[r2SCAN] beta-aluminum titanate in Cmcm, scandium at the titanium position, 1 in 6: ΔE_sub = 2.13 eV
[PBEsol] EuIr2Si2 in I4/mmm: formation energy per atom = -1.03 eV atom⁻¹
[r2SCAN+rVV10] orthorhombic MnPd2Pt2Zn3 in Pmmm: net spin moment = 0.58 μ_B/atom
[r2SCAN] monoclinic Al4TeS3Se2 in Cm: transverse sound velocity v_t of the polycrystalline aggregate = 2.514 km s⁻¹, θ_D^el = 277.4 K
[HISS] NH4At in P-43m, (110) surface, 9.2 Å film: theoretical E_g (direct) = 3.526 eV
[HISS] monoclinic SrTa2V2O11 in Cm, zirconium at the tantalum position (site 2 of 2), 1 in 4: theoretical energy separation between the highest filled and lowest empty states = 3.463 eV, total spin moment m_s of the cell = 1 μ_B, maximum local spin moment = 0.844 μ_B
[r2SCAN] MgZn5O6 in C2/m, neutral Mg-on-Zn antisite (site 3 of 3), 36-atom cell, from the pure elements: formation enthalpy = -2.90 eV
[optB88-vdW] orthorhombic BaAg2HfSe4(001) surface in I222, 4.2 Å film (remark: doubtful: it includes the strain energy of another functional's geometry): E_surf = 0.39 J m-2
[r2SCAN-L] BaPdGeSi2 in I4mm, neutral Pd vacancy, 45-atom cell: electronic density of states near the Fermi level (within about 0.4 eV) = 0.372 states/eV per atom
[HSEsol] orthorhombic Ru3PtNi2(100) surface in Pmma, 3.7 Å film (remark: doubtful: it includes the strain energy of another functional's geometry): E_surf = 2.75 J m-2
[HSE06] tetragonal Hf2Ge(100) surface in I4/mcm, 6.5 Å film: E_vac − E_F = 2.88 eV
[HSE12s+SOC] ZrTi2Nb6 in C2/m, (001) surface, 14.0 Å film (remark: doubtful: it includes the strain energy of another functional's geometry): E_surf = 2.27 J m-2
[rVV10] CdI2-type SiS2 in P-3m1, Ir substituting for Si, 1 in 9 (remark: doubtful): total spin moment m_s of the cell = 0.385 μ_B, maximum local spin moment = 0.097 μ_B
[r2SCAN] trigonal Hf3Co2Zn3 in P31m, nickel at the cobalt position, 1 in 6: electronic density of states near the Fermi level (within about 0.4 eV) = 0.641 states/eV per atom
[r2SCAN+rVV10] Pt2Al3 in P-3m1, Ir substituting for Al (11-fold site), 1 in 27 (remark: doubtful: it includes the strain energy of another functional's geometry): ΔE_sub = 2.87 eV
[r2SCAN] hexagonal NbCoGe(11-20) surface in P6_3mc, 6.0 Å film: average nearest-neighbor distance = 2.421 Å, slab thickness between the outermost nuclei = 4.263 Å, shortest interatomic distance = 2.385 Å